reduced-density amorphous InGaZnO$_4$ (ρ = 5.53 g cm⁻³), O atom (bonded to 2 In, 1 Ga and 1 Zn; 2.43 Å from the defect) at interstitial H (charge -1; as H on metal; nearest metals Zn at 1.8 Å, In at 1.9 Å, Zn at 2.5 Å, Ga at 2.8 Å and In at 3.1 Å)
functional: LAK on r2SCAN geometries
remark: such values missed their lab check; a learned potential made the glass; usually not the lowest form at this charge
¹⁷O quadrupole coupling C_Q (eQV_zz/h): 2.79 MHz